[r²SCAN] diffusion of the pair of substitutional Ta and a vacancy on Al sites along the Σ5 (310)[001] symmetric tilt grain boundary in L12 Al3Sc (remark: not checked against measurements): energy of the defect at the boundary minus that of the same defect in bulk Al3Sc = -2.54 eV
[RPBE] diffusion of the pair of substitutional Ti and a vacancy on Al sites along the coincidence interface of Al3Sc(111) with Ta-terminated WC-type TaN(0001), matched at 1:4 surface cells, rotated by 0°, TaN strained by -1.6% and -1.6% (remark: the same calculation in r2SCAN missed its lab check; an idealized interface; not relaxed in its magnetic state): energy of the defect at the boundary minus that of the same defect in bulk Al3Sc = 0.23 eV
[RPBE] diffusion of the interstitial C along the coincidence interface of Al3Sc(111) with Ru(0001), matched at 3:13 surface cells, rotated by 16.1°, Ru strained by 2.7% and 2.7% (remark: the same calculation in r2SCAN missed its lab check; an idealized interface): energy of the defect at the boundary minus that of the same defect in bulk Al3Sc = -0.54 eV